Calculated properties

Task: estimate the r2SCAN meta-GGA result for the 193Ir Mössbauer effect in ZrCoIrSn (#216).
Answer: Ir Mössbauer isomer shift with respect to iridium metal 0.22 mm/s and Ir quadrupole splitting 0.00 mm/s

Q: What does r2SCAN meta-GGA give for the 193Ir Mössbauer effect in La₄IrIn (#15)?
A: The Ir Mössbauer isomer shift with respect to iridium metal is 2.17 mm/s.

Q: What does r2SCAN meta-GGA give for the 193Ir Mössbauer effect in Y₅Ir₄Ge₁₀ (#127)?
A: The Ir Mössbauer isomer shift with respect to iridium metal is -0.09 mm/s.

Q: What does r2SCAN meta-GGA give for the 193Ir Mössbauer spectrum of MnIr4CuGa2 (P4/mmm)?
A: The Ir Mössbauer isomer shift with respect to iridium metal is -0.89 mm/s.